{"compound": "pre-reactive complex for the protonolysis reaction Ru(NH2)Cl3 + NH3 → Ru(NH2)2Cl2 + HCl in the gas phase", "system": "spin multiplicity 1", "method": "r2SCAN-D4//ωB97X-D3(BJ)", "remark": "not checked against measurements", "H(298 K) − ΣH(free reactants, 298 K) [kJ/mol]": -130.6}